orthorhombic GeSb2Se2Te2 [#44], pressure: 1 GPa
functional: r2SCAN
computed band-gap energy: 0.00 eV

GeNBr, isolated sheet
functional: MS2
computed band-gap energy: 1.73 eV

InS, sheet, on the lattice of InSe
functional: PBEsol
computed band-gap energy: 1.25 eV

InAl3SbAs3 [Cm]
functional: HSE06@PBE
computed band-gap energy: 1.55 eV